## trigonal BaMgIrO6 in P312
r2SCAN results
in-plane (ab) electron effective mass: 7.0 m_0
effective electron mass in the c direction: 5.0 m_0

## NaMnICl2 in P21/m
r2SCAN+U+rVV10 results
me*[010]: 9.3 m_0
electron effective mass at 22° from [101]: 35 m_0

## monoclinic C15H8F5NO3 in P2_1
r2SCAN+rVV10 results
me*[010]: 3.3 m_0

## S in C2
r2SCAN+rVV10 results
electron effective mass in a direction tilted 17 degrees from the c axis: 0.71 m_0
effective mass of conduction electrons along a direction inclined 17° to the reciprocal lattice vector a*: 1.9 m_0
me*[010]: 2.2 m_0

## MgGa2SiAs4 in I-42m
r2SCAN results
in-plane (ab) electron effective mass: 0.12 m_0
effective electron mass in the c direction: 0.15 m_0

## Li2Mn3GeO8 in C2/m
r2SCAN+U results
electron effective mass at 14° from [10−1]: 0.79 m_0
electron effective mass at 23° from [101]: 1.3 m_0
me*[010]: 1.5 m_0

## LiAgO2 in P42/mmc
r2SCAN results
in-plane (ab) electron effective mass: 0.76 m_0
effective electron mass in the c direction: 0.58 m_0

## rhombohedral Mn(H2PO2)2 in R-3
r2SCAN results
in-plane (ab) electron effective mass: 3.8 m_0
effective electron mass in the c direction: 4.6 m_0